Simulation summary

According to DFT-HSE06, zinc thioaluminate [No. 82] has a calculated minimum direct band gap of 4.34 eV. According to DFT-HSE06, Na₂AgCl₃ [No. 164] has a calculated energy gap of 3.6 eV. At the DFT-PBEsol level, V2As [Pmmn] shows a largest local moment of 0.46 μB, a spontaneous magnetization of 0.00 T, a magnitude of the spin polarisation of the Fermi-level density of states of 0.0 % and a FM stabilisation energy against the most favourable competing order of -5 meV per magnetic atom. According to DFT-r2SCAN, LiCrGe₂O₆ [No. 15] has an incompressibility of 111 GPa.